Simulation summary

formula, space group, system, method, remark, result
polar orthorhombic (Pca21) HfO2 with La on 6.25% of the cation sites and Nb on 6.25% of the cation sites, -, "(001) film at 0% biaxial strain, one quasi-random Hf28La2Nb2O64 cell, uniform polarization reversal through the tetragonal structure", r2SCAN+rVV10, -, average volume per cation in the transition-state structure 33.82 Å^3; calculated E_g (at the transition state) 3.6 eV
anatase TiO2 with 2 Zn for Ti and 4 Sb for Ti in 12 formula units, -, "lowest arrangement found, stress-free", r2SCAN+rVV10, this method missed its lab check; these methods wrongly put other TiO2 phases below rutile, ΔE vs. rutile 128.2 meV per formula unit
monoclinic HfO2, P21/c, "Si on Hf's site next to a vacancy of Hf, charge -3, C1 symmetry, local vibrational mode: the 2nd highest of 3, mainly a stretch of O-Si", HSE06 at r2SCAN's lattice, "its lab check passed, but had no case like this", harm. freq. 1028 cm⁻¹
"α-quartz SiO2(0001) with 9.7 geminal silanols per nm², after 9.7 exchanges per nm² of OH for Cl", -, "one impact of a neutral 25 eV Ar atom, incident along the normal, on a line that passes 1.93 Å from Cl 0.7 Å above the top and 0.54 Å from O 1.4 Å below the top, slab at 0 K, depths below the host's highest atom, negative above it", r2SCAN molecular dynamics, "the total energy wasn't well conserved; one trajectory, not a mean", kinetic energy (KE) of the substrate atoms at a simulation time of 39.6 fs 4.64 eV; kinetic energy (KE) of the substrate atoms at a simulation time of 116.7 fs 9.97 eV; kinetic energy (KE) of the substrate atoms at a simulation time of 228.9 fs 9.46 eV; kinetic energy (KE) of the substrate atoms at a simulation time of 354.8 fs 5.68 eV; kinetic energy (KE) of the substrate atoms at a simulation time of 518.5 fs 4.52 eV
reactant complex of the gas-phase abstraction Rh(Me-amd)(CO)2 + O → Rh(CH3NC(CH3)NCH2)(CO)2 + OH, -, "triplet; Me-amd: N,N'-dimethylacetamidinate", PW6B95-D3(BJ)//ωB97X-D3(BJ), not checked against measurements, enthalpy change from the free reactants at 298 K -97.2 kJ/mol
the reaction SiH2I2* → SiHI2* + H* on Si-terminated tetragonal MoSi2(112) precovered with 1.8 C6H6 per nm², -, 1.65 nm² cell, harmonic transition-state theory on RPBE//rev-vdW-DF2, "the reactant is unbound in this method, so this means little", log10 of the forward rate constant in s⁻¹ at 200 °C 8.7; log10 of the forward rate constant in s⁻¹ at 300 °C 9.3; log10 of the forward rate constant in s⁻¹ at 400 °C 9.8
α-Al2O3, No. 167, "F replacing O, net spin 1 μB at charge 0 and 0 μB at charge -1", HISS, one charge is never the lowest (negative U); it has rearranged away from the named sites, mass-weighted structural difference ΔQ = (Σ m_i ΔR_i²)^½ between charge states 0 and -1 5.75 amu^½ Å; maximum atomic displacement between charge states 0 and -1 0.92 Å
bare β-Si3N4(0001), -, "C atom (in C8H21N2Si; bonded to 3 H and C; one of 4 alike) of reacted SiH2(NEt2)2 (split into C8H21N2Si (on N and Si) and H (on Si)), coverage 0.67 per nm²", PBEsol ΔSCF on r2SCAN+rVV10 geometries, "its lab check passed, but had no case like this; the surface is metastable, as it has a lower form; other products may be lower", "C 1s binding energy (referenced to the vacuum level of the adsorbate-free surface, calibrated to one measured line) 290.84 eV"
rhombohedral LaAlO3, No. 167, "La monovacancy paired with F replacing O, in its lowest form at each charge", DD-r2SCAN, "rough, as the host's stress is far from linear; not checked against measurements", "lowest principal value of the elastic dipole tensor for q = -2, E_F = E_VBM (positive = expansive) -6.8 eV; intermediate principal double-force moment of the defect (elastic dipole, positive = expansive), charge -2, Fermi level at the top of the valence band 0.6 eV; largest principal elastic dipole component, q = -2, Fermi level referenced to and set at the VBM (positive sign for lattice dilation) 4.6 eV"
boundary diffusion of Al in fcc Cu along the Σ11 (332)[1-10] symmetric tilt boundary, -, -, RPBE, the same calculation in r2SCAN missed its lab check; may depend on the cell's width, migration energy of the Al interstitial or interstitialcy along [11-3] 1.06 eV
WC, No. 187, "WC-type structure, under a constant hydrostatic tension of 2 GPa, in tension along [2-1-10], other stresses relaxed, stress and strain counted from the hydrostatic state", r²SCAN, -, shortest interatomic distance d(W–C) at the highest stress for pairs that were neighbours before straining 2.13 Å; length of the longest original W–C bond at the stress maximum 2.39 Å
N dopant at the O site of amorphous Ga-Zn-O with cation ratio Ga:Zn = 1:2, -, "at an O site originally bonded to Ga at 1.85 Å, Zn at 2.01 Å, Zn at 2.01 Å, Zn at 2.10 Å", r²SCAN, "a learned potential made the glass; not checked against measurements, and a related check on crystals missed; a single hole may be bound too weakly; one site in one model; may include the glass's own relaxation", effective Hubbard correlation energy U of the defect 0.24 eV
amorphous Ga-Zn-O with Ga:Zn = 1:5, -, "O atom (neighbours Zn at 1.95 Å (which has 4 O), Zn at 1.95 Å (4 O), Zn at 1.96 Å (4 O), Zn at 2.05 Å (4 O)), defect-free, quenched sample 4, 1 eV broadening, energy scale calibrated to ZnO's measured peak", r2SCAN with half a core hole, not checked against measurements; a learned potential made the glass, O K-edge XAS peak cross-section (1st of 2 peaks) 1.16 Mb; σ_abs at O K-edge peak 2 of 2 1.42 Mb
c-BN, -, "C replacing N paired with C replacing B, charge +1, spin 1/2, about Cs symmetry, nucleus: C with 1 C at 1.50 Å and 3 N at 1.51 to 1.52 Å, part of the defect, 1.5 Å from the atom with the most spin", HSE06, -, ¹³C hyperfine A-tensor eigenvalue closest to zero -15.2 MHz; middle principal component of the carbon-13 HFC tensor (ordered by magnitude) -17.3 MHz; ¹³C hyperfine tensor eigenvalue with the largest absolute value -17.4 MHz; core polarisation term of the ¹³C isotropic HFCC 1.81 MHz
bare rutile GeO2(110), -, "ordered monolayer of the thiol C4H10S (R-SH → RS* + H*, R = butyl, H* on a surface anion)", optB88-vdW on rev-vdW-DF2 geometries, "not checked against measurements; sensitive to the slab's thickness; a small difference, which magnifies errors; at one density or more, not every molecule is bonded to the surface; at one density or more, protons moved, so the layer isn't quite the equation's product", differential reaction energy per molecule from 3.74 to 4.20 molecules/nm² (negative = favorable) -1.3 eV
reaction Ti(N(CH3)2)2Cl2* → Ti(N(CH3)2)Cl2* + N(CH3)2* on Si-terminated C54-TiSi2(111) precovered with 8.8 Cl per nm², -, 1.36 nm² cell, rev-vdW-DF2, "the surface itself rearranges; counts from the reactant's rearranged layer; the top may be too high, as its layer is in a higher form than the reactant's; the search may have missed a lower arrangement of the layer; may include a further rebuilding of the surface; DFT didn't follow the whole path", "length of the breaking Ti-N bond in the transition state 3.17 Å; absolute value of the transition-state imaginary frequency, frozen slab 105 cm⁻¹; q_ads(TS), net Bader charge -0.74 e; zero-point energy correction to the forward activation energy 0.14 eV"